Calculated properties

MgTl2SeSTe2 [P1]; HLE17 (remark: doubtful); hole effective mass mh* harmonically averaged over directions 0.257 mₑ
rhombohedral ordered In0.5Ga0.5F3 [R-3]; DFT (PBEsol) (remark: doubtful); hole effective mass mh* harmonically averaged over directions 3.413 mₑ
triclinic AlTlCu2Se2S2 [P1]; HSE06 hybrid DFT; hole effective mass mh* harmonically averaged over directions 0.402 mₑ; ΔE_mix vs. I-4 Cu2TlAlSe4 and I-4 Cu2TlAlS4 3.221 meV atom⁻¹
tetragonal ordered MgSe0.5Te0.5 [P4/mmm]; WC (remark: doubtful); hole effective mass mh* harmonically averaged over directions 0.315 mₑ
monoclinic BiLaCs2Te4 [P2/m]; r2SCAN meta-GGA; hole effective mass mh* harmonically averaged over directions 0.623 mₑ
cubic MoZnSrBaO6 [F-43m]; LDA+U (remark: doubtful); hole effective mass mh* harmonically averaged over directions 1.446 mₑ
tetragonal Bi2O2BrI [P4mm]; MS1 (remark: doubtful); hole effective mass mh* harmonically averaged over directions 0.712 mₑ
hexagonal AgRbTe [P-6m2]; DFT (PBEsol); hole effective mass mh* harmonically averaged over directions 0.223 mₑ; shear modulus (VRH average) 15.06 GPa; Hill Young's modulus EH 38.15 GPa; second-order elastic constant C11 73.23 GPa; second-order elastic constant C12 34.12 GPa